DFT results

compound  symmetry  theory  result
C10H18OS4  P21, no. 4  r2SCAN+rVV10  mh* along a 8.2 m_0; hole effective mass along b 10 m_0; out-of-plane hole effective mass (⊥ ab) 15 m_0
Li3Pr2(BO3)3  P21/c, no. 14  DFT (r2SCAN)  mh at 3° to the (001) plane normal 1.5 m_0; hole effective mass along b 1.7 m_0; hole effective mass at 3° from the a axis 28 m_0
C26H34I2N6Ni  P-1, no. 2  r2SCAN+rVV10  mh* along a 14 m_0
CsKGeSe2S  C2/m  r2SCAN+rVV10  hole effective mass along b 1.0 m_0; mh at 4° to the (001) plane normal 3.1 m_0; hole effective mass at 4° from the a axis 8.3 m_0
NiSO3·6H2O  R3  r2SCAN+U+rVV10  effective mass of holes in the a–b plane 17 m_0; effective mass of holes in the c direction 25 m_0
Tl3Mn2Br2Cl5  I4/mmm, no. 139  r2SCAN+U+rVV10  effective mass of holes in the a–b plane 9.5 m_0; effective mass of holes in the c direction 5.2 m_0
RbInIBr  P4/mmm, no. 123  r2SCAN+rVV10  effective mass of holes in the a–b plane 0.56 m_0; effective mass of holes in the c direction 0.19 m_0
Ra2Ag5CmS6  C2/m, no. 12  DFT (r2SCAN)  hole effective mass along b 0.51 m_0; hole eff. mass (20° from c) 1.7 m_0; hole mass mh at 15 degrees from [101] 2.4 m_0
K2Zn3Cl8  C2/m, no. 12  r2SCAN+rVV10  hole eff. mass (3° from c) 5.3 m_0; hole effective mass along b 19 m_0; hole effective mass at 3 degrees from the direction perpendicular to the bc plane 19 m_0
MgNiP2O7  C2  r2SCAN+U  hole effective mass along b 8.4 m_0; hole effective mass at 4° from the a axis 12 m_0; mh at 4° to the (001) plane normal 18 m_0
C28H38Br2Cu2N2P2PtS2  P-1, no. 2  r2SCAN+rVV10  hole effective mass at 14 degrees from the direction perpendicular to the bc plane 1.8 m_0; hole mass mh at 23 degrees from [01−1] 4.4 m_0
RbKCdPb  Ama2, no. 40  DFT (r2SCAN)  effective mass of holes in the c direction 0.47 m_0; mh* along a 1.1 m_0; hole effective mass along b 2.8 m_0
SrF3  P21/m, no. 11  DFT (r2SCAN)  hole effective mass at 15° from the a axis 4.6 m_0; mh at 15° to the (001) plane normal 9.4 m_0; hole effective mass along b 9.7 m_0
brownmillerite Sr2Fe2O5  Pbcm, no. 57  r2SCAN+U  mh* along a 0.40 m_0; hole effective mass along b 0.63 m_0
Rb2LaUSe4  P2/m, no. 10  r2SCAN+rVV10  mh* along a 1.3 m_0; hole effective mass along b 5.1 m_0
CsLiZn2Cl6  C2/c, no. 15  r2SCAN+rVV10  hole mass mh at 2 degrees from [10−1] 1.5 m_0; mh at 24° to the (001) plane normal 4.1 m_0; hole effective mass along b 19 m_0
FrTlCl3  R-3, no. 148  r2SCAN+rVV10  effective mass of holes in the a–b plane 0.63 m_0; effective mass of holes in the c direction 0.66 m_0
NdSmO2Se  P3m1  DFT (r2SCAN)  effective mass of holes in the a–b plane 0.63 m_0; effective mass of holes in the c direction 3.3 m_0
Rb4IBr3  I4/mmm  r2SCAN+rVV10  effective mass of holes in the a–b plane 1.9 m_0; effective mass of holes in the c direction 21 m_0
NaSrSmCl6  P-31c, no. 163  r2SCAN+rVV10  effective mass of holes in the a–b plane 14 m_0; effective mass of holes in the c direction 1.6 m_0
Ba12SrCa3Ru8O36  P-3m1, no. 164  DFT (r2SCAN)  effective mass of holes in the a–b plane 5.3 m_0
HfTeSe4  P2/m, no. 10  r2SCAN+rVV10  effective mass of holes in the c direction 0.14 m_0; mh* along a 0.78 m_0; hole effective mass along b 0.84 m_0
C2H10N2O6P2Zn2  P21/c, no. 14  r2SCAN+rVV10  hole effective mass at 16 degrees from the direction perpendicular to the bc plane 2.8 m_0; hole effective mass along b 5.8 m_0; hole eff. mass (16° from c) 6.7 m_0
KNaNdNbO5  P4/nmm  DFT (r2SCAN)  effective mass of holes in the a–b plane 1.2 m_0
Tl4Zn3F10  I4/mmm, no. 139  DFT (r2SCAN)  effective mass of holes in the a–b plane 1.4 m_0
RhPSe  Pmn21, no. 31  DFT (r2SCAN)  hole effective mass along b 0.29 m_0; mh* along a 0.31 m_0; effective mass of holes in the c direction 0.70 m_0
C11H8N2  Fdd2, no. 43  r2SCAN+rVV10  effective mass of holes in the c direction 6.4 m_0; hole effective mass along b 11 m_0; mh* along a 14 m_0
Tl2PbTe2  R-3m  r2SCAN+rVV10  effective mass of holes in the a–b plane 0.10 m_0; effective mass of holes in the c direction 0.66 m_0
NaMnVO4  Cmcm, no. 63  r2SCAN+U  effective mass of holes in the c direction 13 m_0; hole effective mass along b 43 m_0
La2GeNbN5  Cmc21, no. 36  DFT (r2SCAN)  hole effective mass along b 0.89 m_0; mh* along a 1.9 m_0; effective mass of holes in the c direction 3.3 m_0
Li2UNpN4  I-4m2, no. 119  DFT (r2SCAN)  effective mass of holes in the a–b plane 5.5 m_0; effective mass of holes in the c direction 13 m_0
Cu2CdO3  Pmmn  DFT (r2SCAN)  mh* along a 0.47 m_0; hole effective mass along b 8.6 m_0; effective mass of holes in the c direction 25 m_0